First-principles data

According to r2SCAN, a (11-21)-oriented CuErSn surface (space group P6₃/mmc, no. 194) (outermost layer half a layer of Er, subsurface CuSn) has a tensile surface stress τ averaged over in-plane directions of 1.1 N/m.
At the r2SCAN level, a (100)-oriented Pd surface (outermost layer Pd, subsurface Pd) shows a tensile surface stress τ averaged over in-plane directions of 2.1 N/m.
According to r2SCAN, the (010) surface of CuIrO4 (space group Cmmm) (ending in O over CuIrO2) has a tensile surface stress τ averaged over in-plane directions of 4.1 N/m.
According to r2SCAN, the (011) surface of ScMnFe (space group Imma) (ending in half a plane of Fe over Sc) has a tensile surface stress τ averaged over in-plane directions of 0.8 N/m.
According to r2SCAN+rVV10, the (110) surface of CdSb2 (space group Pna21) (ending in Cd over CdSb2) has a tensile surface stress τ averaged over in-plane directions of 0.3 N/m.
At the r2SCAN level, a (110)-oriented antiperovskite Co₃CuN surface (outermost layer half a layer of Co, subsurface CoCuN) shows a tensile surface stress τ averaged over in-plane directions of 1.5 N/m.
At the r2SCAN level, a (100)-oriented PSc₃ surface (space group Pnma, no. 62) (outermost layer Sc, subsurface P) shows a tensile surface stress τ averaged over in-plane directions of 1.4 N/m.
According to r2SCAN, a (100)-oriented CoHfIrSc surface (space group F-43m, no. 216) (outermost layer half a layer of CoIr, subsurface ScHf) has a tensile surface stress τ averaged over in-plane directions of 1.0 N/m.
At the r2SCAN level, a (101)-oriented BaCuFS surface (space group P4/nmm, no. 129) (outermost layer S, subsurface CuF) shows a tensile surface stress τ averaged over in-plane directions of 0.6 N/m.
At the r2SCAN level, a (01-12)-oriented Ba₄O₁₂Ru₃Ti surface (space group R-3m, no. 166) (outermost layer BaO, subsurface BaO₂) shows a tensile surface stress τ averaged over in-plane directions of 0.5 N/m.
According to r2SCAN+rVV10, a (2-1-16)-oriented Te₃Ti₂ surface (space group R-3, no. 148) (outermost layer 3 Te, subsurface Ti) has a tensile surface stress τ averaged over in-plane directions of 0.5 N/m.
At the r2SCAN level, a (001)-oriented C₃S₆Ta₆Y surface (space group C2/m, no. 12) (outermost layer half a layer of Y, subsurface 3 S) shows a tensile surface stress τ averaged over in-plane directions of 0.6 N/m.
According to r2SCAN+rVV10, a (21-34)-oriented Bi₃S₆Sc surface (space group R-3, no. 148) (outermost layer Bi₂S₃, subsurface S) has a tensile surface stress τ averaged over in-plane directions of 0.4 N/m.
At the r2SCAN level, a (100)-oriented BaP₂Pd₂ surface (space group P4/mmm, no. 123) (outermost layer half a layer of PdP₂, subsurface BaPd) shows a tensile surface stress τ averaged over in-plane directions of 0.4 N/m.
According to r2SCAN, the (0001) surface of Hf5CN4 (space group R-3m) (ending in half a plane of Hf over N, Hf, N and Hf) has a tensile surface stress τ averaged over in-plane directions of 1.3 N/m.
At the r2SCAN level, a (20-1)-oriented Ge₂IrY₂ surface (space group C2/m, no. 12) (outermost layer Y, subsurface YGe) shows a tensile surface stress τ averaged over in-plane directions of 1.2 N/m.
At the r2SCAN level, a (100)-oriented B11 AuTi surface (outermost layer half a layer of AuTi, subsurface AuTi) shows a tensile surface stress τ averaged over in-plane directions of 2.1 N/m.
At the r2SCAN level, a (100)-oriented Al₂Pd surface (space group Fm-3m, no. 225) (outermost layer half a layer of Pd, subsurface 2 Al) shows a tensile surface stress τ averaged over in-plane directions of 0.9 N/m.
According to r2SCAN, the (001) surface of Sr2BN2I (space group P21/m) (ending in SrNI over B) has a tensile surface stress τ averaged over in-plane directions of 0.3 N/m.
At the r2SCAN level, a (101)-oriented C₅Sc₇ surface (space group C2/m, no. 12) (outermost layer Sc, subsurface Sc and Sc) shows a tensile surface stress τ averaged over in-plane directions of 1.7 N/m.
According to r2SCAN, the (111) surface of AgF (space group Pm-3m) (ending in half a plane of F over Ag) has a tensile surface stress τ averaged over in-plane directions of 1.0 N/m.
At the r2SCAN level, a (101)-oriented GeTiY surface (space group P4/nmm, no. 129) (outermost layer half a layer of Ge, subsurface Ti) shows a tensile surface stress τ averaged over in-plane directions of 0.6 N/m.
According to r2SCAN, a (0001)-oriented 2H-AgNiO₂ surface (space group P6₃/mmc, no. 194) (outermost layer half a layer of Ag, subsurface O) has a tensile surface stress τ averaged over in-plane directions of 1.4 N/m.
According to r2SCAN, a (100)-oriented AlLi₂Rh surface (space group F-43m, no. 216) (outermost layer half a layer of LiAl, subsurface LiRh) has a tensile surface stress τ averaged over in-plane directions of 0.8 N/m.